Computed values

AuCu2Mg3Y3 (#189), (10-10)-oriented surface, film thickness 12.8 Å by rev-vdW-DF2 -> work function 3.23 eV
Al5Rh4Ta (#123), (110)-oriented surface, film thickness 6.2 Å by DFT (PBEsol) -> work function 4.68 eV
Ga2PdRu (#225), (110)-oriented surface, film thickness 4.3 Å by HSE06 hybrid DFT -> work function 4.62 eV
Cu4Pt5 (#139), (100)-oriented surface, film thickness 8.1 Å by r²SCAN+D3(BJ)-ATM -> work function 4.95 eV
Sb2Se6Sn3 (#162), (10-10)-oriented surface, film thickness 12.1 Å by DFT (PBEsol) (remark: doubtful: the cell's symmetry or starting geometry may have kept it from a lower structure) -> work function 4.55 eV
Ni2PPd, slab model of the (010) surface, thickness: approx. 8 Å, indexing: ordered cell by DFT (PBEsol) -> work function 4.84 eV
In3SbTe2 (#164), (10-10)-oriented surface, film thickness 11.2 Å by HSE06 hybrid DFT (remark: doubtful: this k-mesh is coarse for a metal) -> work function 4.42 eV
CoFeNi3 (#160), (11-20)-oriented surface, film thickness 8.6 Å by DFT-LDA -> work function 4.29 eV
face-centered cubic Ni, (001)-oriented surface, film thickness 12.1 Å by DFT (PBEsol) -> work function 5.06 eV; vs experiment: work function = 5.22 eV ((001) face)
Ag2Te3 (Immm), (001) surface, 5.0 Å film by MS-B86bl -> work function 5.17 eV
AgIn5Ni2Pd2 (#156), (11-20)-oriented surface, film thickness 4.4 Å by HSE06 hybrid DFT -> work function 4.32 eV
As2Ta (#139), (001)-oriented surface, film thickness 8.5 Å by r²SCAN+SOC -> work function 4.90 eV
TaW5Mo6 (Immm), (001) surface, 6.7 Å film by r2SCAN meta-GGA -> work function 4.79 eV
Cu2La4O (#139), (100)-oriented surface, film thickness 7.4 Å by HISS -> work function 2.60 eV
Ga2Tb (#191), (11-20)-oriented surface, film thickness 4.2 Å by r2SCAN meta-GGA (remark: doubtful: the cell isn't fully relaxed) -> work function 3.93 eV
Fe4ScSi2 (#136), (001)-oriented surface, film thickness 7.4 Å by DFT (PBEsol) -> work function 4.71 eV